First-principles data

rhombohedral Re3WS4Te4 (space group R3m, #160) / PBEsol / volume per atom 21.2 Å3/atom
tetragonal Ga3YTe4 (space group I422, #97) / r2SCAN / volume per atom 27.0 Å3/atom
tetragonal gold(I) chloride (AuCl) (space group P42/ncm, #138) / LDA / volume per atom 22.9 Å3/atom
GeSi2N4 (space group Cc), -2.4% uniaxial strain along [010] / GFN1-xTB (tight binding) / volume per atom 10.8 Å3/atom